First-principles data

## 4-atom Sb cluster on Si(100)-(2×1):H with one H on each dimer atom, lowest-energy isomer identified, without surface reaction
HSE06+D3(BJ)//r2SCAN+rVV10 results
remark: the same calculation in r2SCAN+rVV10 missed its lab check; a much lower form may have been missed; rests on an intact structure that is metastable against reacting with the surface; the flat form isn't level
energy per atom to break the cluster up completely into isolated adatoms on the surface: 2.03 eV
E_frag (2 + 2 atoms, fragments adsorbed): 3.31 eV

## N-doped Pca2₁ Hf0.5Zr0.5O2 with N substituting on 3.12% of the anion sublattice and compensating O vacancies on 1.56% of O sites, uniform switching with polar-spacer interchange, (111) film, ε_biax = -2%, one quasirandom Hf16Zr16O61N2 cell
r2SCAN+rVV10 results
mean anion displacement between the two polarization states, relative to the cations: 0.570 Å
anion effective charge Z_eff averaged over its displacement: -2.00 e

## γ-InSe (R3m) doped with As on 2% of the Se sites (3.4×10²⁰ cm⁻³), bulk vdW solid, neutral dopant array, 3-fold In-coordinated site in the lower half of the layer (z), undoped-host lattice parameters from r2SCAN+rVV10, site point group 3m, SOC off
TASK on r2SCAN+rVV10 geometries results
remark: not checked against measurements; another form is close in energy, and other methods may prefer it
doping-induced valence band edge shift (aligned at the host cores): 0.107 eV
fraction of spectral weight preserved at the valence band edge: 90 %
VBM weight on As: 7.0 %
host-core-aligned shift of the conduction band minimum (CBM) with doping: 0.037 eV
Bloch character retained by the conduction band edge: 99 %
As character at the bottom of the conduction band: 0.8 %

## 1.3×10²¹ cm⁻³ Ti-doped SiC (polytype 4H, P63mc, C-site dopant fraction 2.78%), ordered neutral k-site dopants, 4 Si neighbors, undoped-host lattice (r2SCAN), site sym. m, w/o SOC
LAK on r2SCAN geometries results
remark: not checked against measurements
calculated mean energy of the lowest Ti d level in the gap (above the valence band edge): 1.25 eV
calculated bottom of the lowest Ti d level in the gap (above the valence band edge): 0.99 eV
calculated top of the lowest Ti d level in the gap (above the valence band edge): 1.50 eV
filling of the lowest Ti d level in the gap: 100 %
share on Ti of the lowest Ti d level in the gap: 46 %

## the aqueous oxidation of the Si-H bond of Si(SiH3)(CH3)(OH)-H (a cluster model of silicon with carbon) by peracetic acid, 3 further explicit waters, etchant at 1 mol/L, multistep oxidation
ωB97M-V/SMD//B3LYP-D4 results
remark: this method missed its lab check
G(first intermediate, adduct) − G(separated reactants) at 25 °C: 84.7 kJ/mol
G_rel of intermediate 2 (adduct, 25 °C, reference: reactants at infinite separation): 40.9 kJ/mol
Gibbs energy of the third transition state relative to the separated reactants (H-O forms, Si-H breaks, O-O breaks and H transfer, 25 °C): 108.8 kJ/mol

## bare Pt(111), C atom (in C2H5; bonded to 3 H and C; one of 2 alike) of reacted GaEt3 (split into C2H5Ga (on Pt) and 2 × C2H5 (on Pt)), coverage 0.94 per nm²
r2SCAN ΔSCF on r2SCAN+rVV10 geometries results
remark: its lab check passed, but had no case like this; other products may be lower
EB(C 1s) (EF = 0, calibrated to one experimental line): 283.67 eV

## CuAl (C2/m), single additional Al atom, on the Cu sublattice, displacing the host Cu, monoclinic cell with β = 125°
r2SCAN + dilute-defect thermodynamics results
remark: not checked against measurements
low-temperature effective formation energy at exact stoichiometry: 0.88 eV

## bond-breaking step CH3OH* → CH3O* + hydrogen adatom on molybdenum (321) with a preadsorbed CO density of 9.0 nm⁻², surface cell area 1.11 nm²
r2SCAN+rVV10//rev-vdW-DF2 results
remark: the same calculation in rev-vdW-DF2 missed its lab check on clean surfaces' barriers; the layer has a lower arrangement that the search missed; the layer rearranges into a higher form than its reference, and a lower one may exist; the search may have missed a lower arrangement of the layer
activation barrier relative to the adsorbed reactant: 0.79 eV
difference in gas-referenced transition-state energy between the covered and clean surfaces (covered − clean): 0.45 eV

## aluminium antimonide (F-43m), under uniaxial tension along [110], all other stress components relaxed
r2SCAN results
dilatation at 30% applied strain in tension: -0.6 %

## adsorbate-free Ir(111) surface, ordered monolayer of the carboxylic acid C8H8O2 (R-COOH → RCOO* + ½ H2, R = benzyl), 3.93 molecules/nm², 2 per cell
rev-vdW-DF2 results
remark: this kind of calculation missed its lab check; such tilts were far too large
average tail tilt angle from the surface normal: 57 degrees

## In/F co-doped SrZrO3 perovskite (1 In replacing Zr and 1 F replacing O per 8 f.u.), most stable configuration found, fully relaxed, P1 symmetry, pseudocubic a ≤ b ≤ c
PBEsol results
remark: not checked against measurements; the cell is polar, so this may be a frozen ferroelectric's response; includes local shifts around the defects
ionic polarization calculated from formal charges: 1.5 μC/cm2

## Mo5Si3 (I4/mcm), W5Si3-type structure, in shear on (010) along [001], other stresses relaxed
r2SCAN results
interatomic distance of the most elongated Mo-Si neighbor pair at 0% applied shear strain: 2.801 Å
interatomic distance of the most elongated Mo-Si neighbor pair at 1.4% applied shear strain: 2.820 Å
interatomic distance of the most elongated Mo-Si neighbor pair at 3.5% applied shear strain: 2.849 Å
interatomic distance of the most elongated Mo-Si neighbor pair at 7% applied shear strain: 2.903 Å
interatomic distance of the most elongated Mo-Si neighbor pair at 10.5% applied shear strain: 2.963 Å
interatomic distance of the most elongated Mo-Si neighbor pair at 14% applied shear strain: 3.035 Å

## tungsten monocarbide (P-6m2), chromium incorporated on the tungsten sublattice
RPBE on r2SCAN geometries results
remark: not checked against measurements
solution energy of Cr relative to bulk Cr and bulk W: 0.72 eV

## a-GaZnO (Ga:Zn = 1:5), O atom (bonded to 4 Zn at 1.94 to 2.06 Å) (the higher in coupling of 2 such), quenched, defect-free, sample ID 4
HSE06 on r2SCAN geometries results
remark: such values missed their lab check; a learned potential made the glass
¹⁷O C_Q: 3.20 MHz

## Ti2AlC (P63/mmc), MAX-phase structure, in shear on (0001) along [1-100], other stresses relaxed
r2SCAN results
deformation energy (1.4% strain in shear): 1.0 meV atom⁻¹
deformation energy (3.5% strain in shear): 6.3 meV atom⁻¹
deformation energy (7% strain in shear): 24.2 meV atom⁻¹
deformation energy (8.8% strain in shear): 36.8 meV atom⁻¹
deformation energy (10.5% strain in shear): 51.0 meV atom⁻¹
deformation energy (11.5% strain in shear): 59.6 meV atom⁻¹

## aminated monoclinic HfO2(001) (bridging NH2: 3.8 nm⁻², bridging OH: 3.8 nm⁻²), O atom (bonded to N and Hf of the surface) of adsorbed atomic O, areal coverage of 0.95 per square nanometer
r2SCAN+rVV10 results
remark: the surface is metastable, as it has a lower form; at best metastable, as a reacted form is lower; a bond of the surface opens
r(O_ads–N_surf): 1.43 Å
r(O_ads–Hf_surf): 2.07 Å
perpendicular height above the outermost heavy atom of the adsorbate-free substrate: 0.8 Å

## zircon-type ZrSiO4, nitrogen incorporated on the oxygen sublattice, total magnetic moment 2 μB for q = +3 and 1 μB for q = +2, metastable configuration at q = +2
r2SCAN results
remark: one charge is never the lowest (negative U); the same atoms are lower as another defect; such energies were too low in their lab check
vertical PL energy, conduction band electron captured by the defect at q = +3: 2.59 eV
optical ionization energy (vertical) for hole detrapping from charge +3: 2.64 eV

## niobium(III) nitride (P-6m2), tin incorporated on the niobium sublattice
r2SCAN results
remark: not checked against measurements
solution energy of Sn relative to bulk Sn and bulk Nb: 5.24 eV

## zinc monoxide, sodium–sulfur defect pair (Na_{Zn}–S_{O}), charge 0, spin 1/2, about C3v symmetry, nucleus: O with 4 Zn at 1.96 to 1.98 Å, 3.21 Å from the atom with the most spin, mean of 3 alike
r2SCAN on HSE06 geometries results
remark: this charge is never the stable one; the sign means little, as η is near 1
electric quadrupole interaction constant eQV_zz/h of O-17: -0.69 MHz

## C (Fd-3m), Al on C's site next to a vacancy of C, charge -2, spin 1/2, about C2h symmetry, nucleus: C with 4 C at 1.52 to 1.56 Å, 1.52 Å from the atom with the most spin, mean of 4 alike
HSE06 results
¹³C hyperfine A-tensor eigenvalue closest to zero: -2.78 MHz
A(¹³C) principal value (second largest in magnitude): -7.19 MHz
largest-magnitude principal value of the ¹³C hyperfine tensor: -8.09 MHz
core-polarization contribution to the ¹³C isotropic hyperfine coupling constant: -0.88 MHz

## Mo(PF3)4* dissociating to Mo(PF3)3* + PF3* on Mo/Si-terminated tetragonal MoSi2 (110)
harmonic transition-state theory on r2SCAN+rVV10//rev-vdW-DF2 results
remark: the same calculation in rev-vdW-DF2 missed its lab check on barriers; an earlier saddle may be higher; no saddle was found on the path
log10 k_fwd (s⁻¹) at 200 °C: 10.0
log10 k_fwd (s⁻¹) at 300 °C: 10.7
log10 k_fwd (s⁻¹) at 400 °C: 11.2

## Al2O3 on the As-terminated (001) face of In0.5Ga0.5As, In atom (bonded to 1 H at 2.11 Å and 3 As at 2.56 to 2.58 Å; bonded to the added H; 8.0 Å into the In0.5Ga0.5As from the interface) at interstitial H (charge +1; 9.0 Å into the In0.5Ga0.5As from the interface) in a stack
PBEsol ΔSCF on HSE06 geometries results
remark: atoms' shifts narrowly missed their lab check; one small model of the interface; the alloy is an ordered stand-in
EB(In 3d) − ⟨EB⟩(In 3d inside defect-free In0.5Ga0.5As): 0.62 eV
In 3d initial-state shift with respect to the average binding energy in the interior of the In0.5Ga0.5As without the defect: 0.62 eV
contribution of final-state effects to the indium 3d XPS peak shift from the mean position inside the In0.5Ga0.5As without the defect: 0.00 eV

## Au (Fm-3m), free-standing 1.19 nm thick (111) film, 5 atomic layers, with 6.8 Cl atoms/nm² adsorbed in an ordered layer on the top face
PBEsol on rescaled r2SCAN geometries results
remark: not checked against measurements; the adsorbed atoms are so close that they probably repel and overlap
chlorine adsorption energy ΔE_ads per adatom (referenced to ½ Cl2, negative if favorable, without zero-point correction): -0.61 eV

## zirconium(IV) carbide (Fm-3m), vacancy-mediated migration of cadmium, on the Zr sublattice, in a pair with one Zr vacancy
optB86b-vdW on r2SCAN geometries results
remark: not checked against measurements
vacancy–solute binding energy, positive for attraction: 3.30 eV